Calculated properties

formula & space group & case & functional & result \\
\hline
La2ScAlO6 & P4/mmm & - & SevenNet-l3i5 (machine-learned potential) & lowest optical phonon at the zone centre (negative if imaginary) -98.76 cm⁻¹ \\
GaAl2N3 & P-3m1 & (10-10) biaxial strain, ε = +3.6% & PBEsol & energy relative to the unstrained cell 37.33 meV/atom; mean in-plane stress, positive in tension 17.79 GPa \\
In4Te2SeS & P3m1 & (0001) biaxial strain, ε = -3% & PET-OMat-S+D3(BJ) (machine-learned potential) & lowest optical phonon at the zone centre (negative if imaginary) 16.74 cm⁻¹ \\
LiLaTi2O6 & I-42m & at 9 GPa & r2SCAN & change in volume -4.698 % \\